{"formula": "tetragonal calcium peroxide", "sg": "I4/mmm, #139", "xc": "r2SCAN + SOC", "Eg (r2SCAN+SOC) [eV]": 3.62}
{"formula": "monoclinic CoIrTe4", "sg": "P2/m, #10", "xc": "r2SCAN+rVV10", "spectral reflectance R(λ) at 450 nm [%]": 49, "spectral reflectance R(λ) at 550 nm [%]": 52, "spectral reflectance R(λ) at 633 nm [%]": 50, "spectral reflectance R(λ) at 650 nm [%]": 49}
{"formula": "rhombohedral TaSeS", "sg": "R3m, #160", "xc": "r2SCAN+rVV10", "modulus of the Ta atomic spin moment with SO coupling [μ_B]": 0.28, "net spin magnetisation including spin-orbit coupling [μB per formula unit]": 0.62}
{"formula": "PtCuZn6", "sg": "R-3m", "xc": "r2SCAN", "ε″ (interband, 0.5 eV)": 39, "ε″ (interband, 0.75 eV)": 29, "ε″ (interband, 1 eV)": 12, "ε″ (interband, 1.25 eV)": 10, "ε″ (interband, 1.5 eV)": 12, "ε″ (interband, 2 eV)": 19}